| Compound | Symmetry | Functional | B_0 [GPa] |
|---|---|---|---|
| garnet-type Ca3Tm2Ge3O12 | - | r2SCAN meta-GGA | 121 |
| Sc2PdSb2 | R3m | r2SCAN+rVV10 | 87 |
| Ti3PtN | Pm-3m | r2SCAN meta-GGA | 217 |
| Hf5ZrN5 | C2/m | r2SCAN meta-GGA | 247 |
| calcium peroxide | C2/c | r2SCAN meta-GGA | 103 |
| Cs2C14Te3 | P1 | r2SCAN+rVV10 | 56 |
| Cu2Th3S7 | P1 | r2SCAN meta-GGA | 84 |
| InAl2Sb3 | Cc | r2SCAN+rVV10 | 54 |